Calculated properties

According to r2SCAN, Ta6C5 [C2/m, #12] has a mass per unit volume of 14.39 g/cc, a mean nearest-neighbour (NN) spacing of 2.156 angstrom, an a of 5.452 angstrom, a b of 9.455 angstrom, a unit-cell edge length c of 5.447 angstrom and a β angle of the conventional unit cell of 109.7 °.

According to r2SCAN, GeSiO3 [R-3, #148] has a theoretical E_g^dir of 4.098 eV.

According to SCAN, B6O [R-3m] (-3% uniaxial strain along [0001]) has a directional harmonic mean hole mass ⟨1/m_h*⟩⁻¹ of 0.486 m_e, a strain energy per atom of 10.58 meV/atom and a σ (uniaxial, tension positive) of -15.30 GPa.

At the MS2 level, Pb4SSe3 [Pmm2, #25] (Pm starting geometry) (remark: doubtful: it includes the strain energy of another functional's geometry) shows an E_form of -0.51 eV atom⁻¹.

At the PBE level, diamond-cubic germanium [Fd-3m, #227] (remark: doubtful) shows a density of states within about 0.4 eV of the Fermi energy of 0.039 states/eV per atom.

At the PBEsol level, AlIn3P4 [Pmmm, #47] shows a mass per unit volume of 5.197 g/cc, a mean nearest-neighbour (NN) spacing of 2.679 angstrom, an a of 3.680 angstrom, a b of 3.819 angstrom, a unit-cell edge length c of 11.26 angstrom and an average P-site bond length (8 nearest neighbors) of 2.762 angstrom.

According to PBEsol, Sb2Ga2PAs3 [Pm, #6] has an isotropic aggregate V_S of 1.883 km/s and a Debye temperature Θ_D from the average sound velocity of 211.9 K.

At the SCC-DFTB (tight binding) level, Ag (silver) [C2/m, #12] (+1.2% biaxial strain parallel to (001)) shows a density of states within about 0.2 eV of the Fermi energy of 0.338 states/eV per atom, a ⟨v_F⟩ of 11.65 10⁵ m/s, a strain energy per atom of 0.664 meV/atom and an average in-plane stress (tensile positive) of 0.312 GPa.

According to MACE-MPA-0 (machine-learned potential), PbMgLa2 [P63/mmc, #194] has an average volume per atom of 31.8 A^3/atom.

According to PBEsol, K2NiF4-type dicalcium silicate [I4/mmm, #139] (+1% biaxial strain parallel to (110)) (remark: without LO-TO splitting) has a maximum zone-center phonon frequency (no LO-TO splitting) of 737 cm-1.

According to LDA, Cu2Au [P-3m1, #164] has an average volume per atom of 13.2 A^3/atom.

At the PET-OMat-S (machine-learned potential) level, KCuMoN2 [P-4m2] shows a C11 of 142.9 GPa, a C12 of 114.3 GPa, a C13 of 19.70 GPa, a C33 of 94.98 GPa and a C44 of -8.15 GPa.

According to B3LYP, Al4PN3 [P-43m, #215] (remark: doubtful: the step to a band edge, which was taken from another method's bands, may not hold here) has a theoretical energy gap of 1.21 eV.

According to PBE, ZnGa2S4 (zinc thiogallate) [I-4, #82] (in the CdGa2S4 lattice) has a mean nearest-neighbour (NN) spacing of 2.355 angstrom and an average Zn-site bond length (4 nearest neighbors) of 2.423 angstrom.

According to PET-OMAD-S (machine-learned potential), GeSi7 [Pm, #6] (in the PbSi7 lattice) has a polycrystalline shear modulus in the Voigt-Reuss-Hill approximation of 48.06 GPa, a Young's modulus (Voigt–Reuss–Hill average) of 113.7 GPa, a Poisson's ratio from the Hill-averaged bulk and shear moduli of 0.182, a polycrystalline longitudinal elastic wave velocity v_l of 6.973 km/s, an isotropic aggregate V_S of 4.347 km/s and a Debye temperature Θ_D from the average sound velocity of 509.2 K.

At the PBEsol level, NbScGe4 [F222, #22] shows an average volume per atom of 16.6 A^3/atom.

At the Stillinger-Weber (force field) level, an ultrathin sheet of MoSSe (+1% equibiaxial in-plane strain) (remark: without LO-TO splitting) shows a maximum zone-center phonon frequency (no LO-TO splitting) of 490 cm-1.

According to PET-OMAD-S (machine-learned potential), Ag3LaSi2 [P6/mmm, #191] has a lowest q = 0 optical phonon frequency ν_opt (minus sign if imaginary) of 51.05 cm-1.

According to GFN1-xTB (tight binding), B2NP [P-6m2, #187] (remark: doubtful: it relaxed to a cell whose proportions differ from the given one's by over 8%; without LO-TO splitting) has a maximum zone-center phonon frequency (no LO-TO splitting) of 1359 cm-1.

According to r2SCAN, GaSc3N4 [Cmmm, #65] (remark: doubtful: it includes the strain energy of another functional's geometry) has an E_form of -1.66 eV atom⁻¹.

According to LDA, Cr3NiAs4 [P-3m1] (remark: doubtful: it includes the strain energy of another functional's geometry) has an E_form of -0.08 eV atom⁻¹.

At the PBE level, 1T-palladium ditelluride (-2% biaxial strain parallel to (0001)) (remark: without LO-TO splitting) shows a maximum zone-center phonon frequency (no LO-TO splitting) of 180 cm-1.

At the PBE level, TiZrGe2 [Amm2, #38] (uniaxial strain ∥ [100]: -0.75%) shows a density of states within about 0.2 eV of the Fermi energy of 0.451 states/eV per atom, a strain energy per atom of 0.346 meV/atom and a σ (uniaxial, tension positive) of -0.779 GPa.

At the PBE level, CdAg2Ni2Ge [P-6m2, #187] shows an E_form of 0.06 eV atom⁻¹.